r2SCAN meta-GGA predicts that a Ga atom (neighbours O at 1.81, 1.85 and 1.99 Å; H at 1.55 Å; nearest metal Zn at 2.70 Å; 1.55 Å from the defect) at interstitial H (charge -1; as H on metal; nearest metals Ga at 1.6 Å, Zn at 3.0 Å, In at 3.0 Å, Zn at 3.1 Å and Ga at 3.2 Å) in amorphous InGaZnO4 generated with a cooling rate of 270 K/ps (remark: such values missed their lab check; a learned potential made the glass; usually not the lowest form at this charge; includes a lasting rearrangement of the glass) has a C_Q(⁷¹Ga) of 33.7 MHz and an electric-field-gradient (EFG) asymmetry η of 0.68.